Simulation summary

HSEsol predicts that the (100) surface of SrAc2S2H4 (space group I4/mmm) (6.2 Å film) has an E<sub>vac</sub> − E<sub>CBM</sub> of 2.64 eV.
r²SCAN gives a (11-20) surface slab of SrCuAs (thickness ≈ 8 Å, indices referred to the ordered cell, P substituted for the outermost As) an E<sub>vac</sub> − E<sub>CBM</sub> of 2.56 eV.
GGA-PBEsol predicts that the (100) surface plane of lead dioxide (PbO<sub>2</sub>) (space group Pnma) (4.1 Å thick film) has an E<sub>vac</sub> − E<sub>CBM</sub> of 6.79 eV.
HISS predicts that a (11-20)-oriented CsLi<sub>2</sub>BiBr<sub>6</sub> surface (space group R-3) (3.5 Å thick film) has an E<sub>vac</sub> − E<sub>CBM</sub> of 5.23 eV.
vdW-DF predicts that an atomically thin sheet of ordered HfS<sub>0.2</sub>Se<sub>1.8</sub> (space group Cm) (1 layer thick) has an E<sub>vac</sub> − E<sub>CBM</sub> of 4.90 eV.
r²SCAN gives lead incorporated on the gallium sublattice in a sheet of InGaSSe (substituted fraction x = 1/9) (remark: doubtful) an E<sub>vac</sub> − E<sub>CBM</sub> of 5.14 eV.
HSE06+D3 gives an atomically thin sheet of InSbSe (space group Pm) (2 ML) (remark: doubtful) an E<sub>vac</sub> − E<sub>CBM</sub> of 3.57 eV.
r²SCAN predicts that a (11-20) film of Ca2AgAuAs2 (about 9 Å thick) has an E<sub>vac</sub> − E<sub>CBM</sub> of 3.53 eV.
sX-LDA predicts that the (001) surface plane of hafnium germanate (HfGeO<sub>4</sub>) (space group P2<sub>1</sub>2<sub>1</sub>2) (11.0 Å thick film) has an E<sub>vac</sub> − E<sub>CBM</sub> of 2.23 eV.
r²SCAN gives a (001)-oriented K<sub>2</sub>Pd<sub>3</sub>Te<sub>4</sub> surface (space group Fmmm) (20.2 Å thick film) an E<sub>vac</sub> − E<sub>CBM</sub> of 3.17 eV.
GGA-PBEsol predicts that a (010)-oriented MgZn<sub>4</sub>Se<sub>4</sub>Te surface (space group Cm) (6.1 Å thick film) has an E<sub>vac</sub> − E<sub>CBM</sub> of 3.63 eV.
r²SCAN gives the (11-20) surface plane of RbLi2InCl6 (space group R-3) (12.7 Å thick layer) an E<sub>vac</sub> − E<sub>CBM</sub> of 3.70 eV.
HSE gives a (100)-oriented In<sub>3</sub>GaAl<sub>2</sub>N<sub>6</sub> surface (space group C2) (14.9 Å thick film) an E<sub>vac</sub> − E<sub>CBM</sub> of 3.93 eV.
TASK predicts that Se substituting for Br (site 2 of 3) in a sheet of AuAlClBr3 (1 in 18) (remark: doubtful) has an E<sub>vac</sub> − E<sub>CBM</sub> of 5.94 eV.
GGA-PBEsol gives a (100)-oriented NaBeP surface (space group P4/nmm) (11.2 Å thick film) an E<sub>vac</sub> − E<sub>CBM</sub> of 2.33 eV.
r2SCAN+D4 gives the (11-20) surface plane of RbK2Bi (space group P-6m2) (15.4 Å thick layer) an E<sub>vac</sub> − E<sub>CBM</sub> of 2.52 eV.
BLYP predicts that the (100) surface of AlSb (space group P42/mnm) (15.0 Å film) has an E<sub>vac</sub> − E<sub>CBM</sub> of 4.40 eV. In experiments on AlSb (zincblende, F-43m), the electron affinity is 3.53 eV (single crystal).
r2SCAN+D3(BJ) gives an atomically thin sheet of MgSb<sub>2</sub>F<sub>8</sub> (space group C2/m) (2 ML) an E<sub>vac</sub> − E<sub>CBM</sub> of 1.48 eV.
HSE gives a (11-20)-oriented Pb<sub>4</sub>CdS<sub>3</sub>Se<sub>2</sub> surface (space group R3m) (8.3 Å thick film) an E<sub>vac</sub> − E<sub>CBM</sub> of 3.04 eV.
GGA-PBEsol predicts that the (001) surface of NaReO4 (space group I41/a) (8.7 Å film) has an E<sub>vac</sub> − E<sub>CBM</sub> of 4.55 eV.
HISS predicts that Cl substituting for F (site 1 of 3) in a sheet of In3SeF7 (1 in 21) (remark: doubtful) has an E<sub>vac</sub> − E<sub>CBM</sub> of 3.62 eV.
HSE12 gives a neutral chlorine vacancy in a sheet of CuC<sub>4</sub>N<sub>2</sub>H<sub>4</sub>Cl<sub>2</sub> (cell size N<sub>atoms</sub> = 26) (remark: doubtful) an E<sub>vac</sub> − E<sub>CBM</sub> of 3.13 eV.
rVV10 predicts that an atomically thin sheet of Li<sub>2</sub>SeI<sub>6</sub> (space group R-3) (3 ML) has an E<sub>vac</sub> − E<sub>CBM</sub> of 4.97 eV.
HSE gives a neutral Se-on-Ga antisite (next to 1 Ga, 1 S and 2 Se) in a sheet of Ga2SeS (32-atom cell) (remark: doubtful) an E<sub>vac</sub> − E<sub>CBM</sub> of 4.83 eV.